Simulation summary

r2SCAN predicts that HfAuGa (P-6m2) has a shear modulus μ of 70.7 GPa, a Young's modulus of 182 GPa, a Poisson's ratio of 0.29, a density of 13.6 g cm⁻³, a B of 143 GPa and a universal elastic anisotropy index of 0.17. r2SCAN predicts that Pr3Al4Si6 (#164) has a shear modulus μ of 44.4 GPa, a Young's modulus of 113 GPa, a Poisson's ratio of 0.27, a density of 4.21 g cm⁻³, a B of 81.1 GPa and a universal elastic anisotropy index of 0.54. r²SCAN+U predicts that NiFe2(PO4)2 (#4) has a shear modulus μ of 49.7 GPa, a Young's modulus of 128 GPa, a Poisson's ratio of 0.29, a density of 4.07 g cm⁻³, a B of 98.0 GPa and a universal elastic anisotropy index of 0.46. r²SCAN+rVV10 predicts that Sn3SbSe6 (#11) has a shear modulus μ of 13.0 GPa, a Young's modulus of 34.2 GPa, a Poisson's ratio of 0.32, a density of 5.83 g cm⁻³, a B of 29.4 GPa and a universal elastic anisotropy index of 4.2.